First-principles data

Task: estimate the r²SCAN result for Mg-doped polar orthorhombic ZrO2 (Pca2₁) with Mg on 3.12% of cation sites and charge-compensating vacancies on 1.56% of O sites (Zr31MgO63 SQS (one configuration), (001) film strained biaxially by 0%, collective polarization reversal, o-t-o path) (remark: the same calculation in r2SCAN+rVV10 missed its lab check; real films switch at far lower fields).
Answer: intrinsic Ec from the steepest slope of the path (forward) 8.5 MV/cm and intrinsic coercive field from the maximum slope of the switching path, backward 6.9 MV/cm

Task: estimate the r²SCAN result for La-doped polar orthorhombic Hf0.5Zr0.5O2 (Pca2₁) with La on 6.25% of cation sites and charge-compensating vacancies on 1.56% of O sites ((001) epitaxial film, biaxial strain of +1%, alloy modelled by one Hf15Zr15La2O63 SQS, spatially uniform switching by oxygen transit through the metal planes, via Pbcm) (remark: the same calculation in r2SCAN+rVV10 missed its lab check; real films switch at far lower fields).
Answer: intrinsic Ec from the steepest slope of the path (forward) 16.8 MV/cm and intrinsic coercive field from the maximum slope of the switching path, backward 16.6 MV/cm